With the study of doping limits (r2SCAN, against HSE06's band edges), we obtain for ZrW3O8 (P6_3mc, No. 186) a Fermi-level limit for hole doping, measured upward from the top of the valence band of 0.49 eV and an EC − EF at the n-type doping limit of -0.32 eV.
Calculations on HgSc2HfS6 (C2/m, No. 12) with the study of doping limits (r2SCAN, against HSE06's band edges) yield a Fermi-level limit for hole doping, measured upward from the top of the valence band of 0.92 eV, an EC − EF at the n-type doping limit of 0.88 eV and a minimum of the electron and hole doping limits of 0.88 eV.
With the study of doping limits (r2SCAN, against HSE06's band edges), we obtain for Sr2SnGeTe4 (R-3m, No. 166) a Fermi-level limit for hole doping, measured upward from the top of the valence band of 0.36 eV and an EC − EF at the n-type doping limit of 1.13 eV.
With the study of doping limits (r2SCAN, against HSE06's band edges), we obtain for In3GaN4 (I-42m) a Fermi-level limit for hole doping, measured upward from the top of the valence band of 0.14 eV and an EC − EF at the n-type doping limit of -2.63 eV.
Calculations on Ca2Cu3TaO6 (C2/m, No. 12) with the study of doping limits (r2SCAN, against HSE06's band edges) yield a Fermi-level limit for hole doping, measured upward from the top of the valence band of -0.23 eV and an EC − EF at the n-type doping limit of 1.38 eV.
Calculations on NaGaTe2 (I4/mcm, No. 140) with the study of doping limits (r2SCAN+rVV10, against HSE06's band edges) yield a Fermi-level limit for hole doping, measured upward from the top of the valence band of -0.24 eV and an EC − EF at the n-type doping limit of -0.17 eV.
Calculations on InGaN2 (R3m, No. 160) with the study of doping limits (r2SCAN, against HSE06's band edges) yield a Fermi-level limit for hole doping, measured upward from the top of the valence band of 0.56 eV and an EC − EF at the n-type doping limit of -2.17 eV.
Calculations on ZB indium(III) arsenide with the study of doping limits (r2SCAN+rVV10, against HSE06's band edges) yield a Fermi-level limit for hole doping, measured upward from the top of the valence band of -0.75 eV and an EC − EF at the n-type doping limit of -1.23 eV.
Calculations on ZnBeSe2 (P-4m2) with the study of doping limits (r2SCAN+rVV10, against HSE06's band edges) yield a Fermi-level limit for hole doping, measured upward from the top of the valence band of -0.58 eV and an EC − EF at the n-type doping limit of 1.04 eV.
With the study of doping limits (r2SCAN+rVV10, against HSE06's band edges), we obtain for NaCaSb (P-62m, No. 189) a Fermi-level limit for hole doping, measured upward from the top of the valence band of -0.11 eV and an EC − EF at the n-type doping limit of 0.20 eV.
With the study of doping limits (r2SCAN+rVV10, against HSE06's band edges), we obtain for SnSe2 (tin(IV) selenide) (Fd-3m, No. 227) a Fermi-level limit for hole doping, measured upward from the top of the valence band of 0.40 eV and an EC − EF at the n-type doping limit of -1.20 eV.
With the study of doping limits (r2SCAN, against HSE06's band edges), we obtain for TiSi5N8 (Pm) a Fermi-level limit for hole doping, measured upward from the top of the valence band of -0.09 eV and an EC − EF at the n-type doping limit of -0.39 eV.
With the study of doping limits (r2SCAN, against HSE06's band edges), we obtain for Li4MgN2 (P63mc) a Fermi-level limit for hole doping, measured upward from the top of the valence band of 0.90 eV, an EC − EF at the n-type doping limit of 1.72 eV and a minimum of the electron and hole doping limits of 0.90 eV.
Calculations on AgZn2IrO4 (P-3m1) with the study of doping limits (r2SCAN, against HSE06's band edges) yield a Fermi-level limit for hole doping, measured upward from the top of the valence band of -2.31 eV and an EC − EF at the n-type doping limit of 0.97 eV.
With the study of doping limits (r2SCAN+rVV10, against HSE06's band edges), we obtain for KLaTe2 (R-3m, No. 166) a Fermi-level limit for hole doping, measured upward from the top of the valence band of 0.27 eV, an EC − EF at the n-type doping limit of -0.44 eV and a larger of the n-type and p-type doping limits of 0.27 eV.
Calculations on Ca2PbO4 (calcium orthoplumbate) (Fd-3m, No. 227) with the study of doping limits (r2SCAN, against HSE06's band edges) yield a Fermi-level limit for hole doping, measured upward from the top of the valence band of 1.69 eV and an EC − EF at the n-type doping limit of -0.91 eV.
Calculations on MgAl2GeP4 (I-42m, No. 121) with the study of doping limits (r2SCAN, against HSE06's band edges) yield a Fermi-level limit for hole doping, measured upward from the top of the valence band of 1.06 eV, an EC − EF at the n-type doping limit of 0.45 eV and a minimum of the electron and hole doping limits of 0.45 eV.
Calculations on Ag3Zn2TaO6 (C2/m, No. 12) with the study of doping limits (r2SCAN, against HSE06's band edges) yield a Fermi-level limit for hole doping, measured upward from the top of the valence band of 0.42 eV, an EC − EF at the n-type doping limit of 1.21 eV and a minimum of the electron and hole doping limits of 0.42 eV.
With the study of doping limits (r2SCAN+rVV10, against HSE06's band edges), we obtain for Ag3NbS4 (P-43m, No. 215) a Fermi-level limit for hole doping, measured upward from the top of the valence band of 0.16 eV, an EC − EF at the n-type doping limit of 0.87 eV and a minimum of the electron and hole doping limits of 0.16 eV.
Calculations on NaLi2Mg6Ga3Te12 (I-42m, No. 121) with the study of doping limits (r2SCAN+rVV10, against HSE06's band edges) yield a Fermi-level limit for hole doping, measured upward from the top of the valence band of 1.07 eV, an EC − EF at the n-type doping limit of 1.04 eV and a minimum of the electron and hole doping limits of 1.04 eV.
With the study of doping limits (r2SCAN, against HSE06's band edges), we obtain for PbZr3O8 (I-42m, No. 121) a Fermi-level limit for hole doping, measured upward from the top of the valence band of 1.49 eV and an EC − EF at the n-type doping limit of 0.83 eV.
Calculations on Li2ZnSe2 (Pmm2) with the study of doping limits (r2SCAN+rVV10, against HSE06's band edges) yield a Fermi-level limit for hole doping, measured upward from the top of the valence band of 0.83 eV, an EC − EF at the n-type doping limit of 0.92 eV and a minimum of the electron and hole doping limits of 0.83 eV.
With the study of doping limits (r2SCAN+rVV10, against HSE06's band edges), we obtain for In5SbAs2P2 (C2, No. 5) a Fermi-level limit for hole doping, measured upward from the top of the valence band of -0.48 eV and an EC − EF at the n-type doping limit of -0.92 eV.
With the study of doping limits (r2SCAN, against HSE06's band edges), we obtain for In5As4P (I-4, No. 82) a Fermi-level limit for hole doping, measured upward from the top of the valence band of -0.49 eV and an EC − EF at the n-type doping limit of -1.24 eV.
Calculations on monoclinic germanium oxide with the study of doping limits (r2SCAN, against HSE06's band edges) yield a Fermi-level limit for hole doping, measured upward from the top of the valence band of 1.03 eV and an EC − EF at the n-type doping limit of -1.22 eV.
Calculations on Sr7PbS8 (P4/mmm, No. 123) with the study of doping limits (r2SCAN+rVV10, against HSE06's band edges) yield a Fermi-level limit for hole doping, measured upward from the top of the valence band of 0.11 eV and an EC − EF at the n-type doping limit of 0.61 eV.
With the study of doping limits (r2SCAN+rVV10, against HSE06's band edges), we obtain for CdInBr3 (Pnma, No. 62) a Fermi-level limit for hole doping, measured upward from the top of the valence band of 0.80 eV, an EC − EF at the n-type doping limit of 1.06 eV and a minimum of the electron and hole doping limits of 0.80 eV.
With the study of doping limits (r2SCAN+rVV10, against HSE06's band edges), we obtain for CdSe2 (Pnnm) a Fermi-level limit for hole doping, measured upward from the top of the valence band of -0.38 eV and an EC − EF at the n-type doping limit of 0.21 eV.
With the study of doping limits (r2SCAN+rVV10, against HSE06's band edges), we obtain for NaLiCd2Al2F12 (P312, No. 149) a Fermi-level limit for hole doping, measured upward from the top of the valence band of 1.00 eV.
With the study of doping limits (r2SCAN, against HSE06's band edges), we obtain for KYO2 (P6_3/mmc, No. 194) a Fermi-level limit for hole doping, measured upward from the top of the valence band of 0.49 eV and an EC − EF at the n-type doping limit of 1.18 eV.
With the study of doping limits (r2SCAN+rVV10, against HSE06's band edges), we obtain for Nb2Se9 (P-1, No. 2) a Fermi-level limit for hole doping, measured upward from the top of the valence band of -0.04 eV.
With the study of doping limits (r2SCAN, against HSE06's band edges), we obtain for Cu3Zn2TaO6 (C2/m) a Fermi-level limit for hole doping, measured upward from the top of the valence band of 0.09 eV and an EC − EF at the n-type doping limit of 1.73 eV.